DFT results

Q: What does r2SCAN+rVV10 give for ZrO2 (Pca2₁) doped with Si at 6.25% of the cation sublattice ((111) film at -2% biaxial strain, one quasi-random Zr30Si2O64 cell) (remark: not checked against measurements; the polar phase is strongly distorted; linear only in small fields)?
A: The average clamped static dielectric constant is 31.6, the κ along the surface normal of the film (static, fixed strain) is 33.6, the static relative permittivity ε_r along the long axis a at constant strain is 19.3, the constant-strain static dielectric constant, b-axis component is 30.2 and the static dielectric constant along the polar c axis at fixed strain is 45.5.

Q: What does ωB97M-V/SMD//B3LYP-D4 with no outer waters give for the [FeCl4]⁻ anion in water (tetrahedral, sextet)?
A: The HOMO level is -10.354 eV, the lowest virtual orbital energy ε_L (possibly a diffuse state) is -1.303 eV, the ΔG_solv (implicit solvent) is -172.8 kJ/mol and the electric dipole moment with respect to the center of mass is 0.01 D.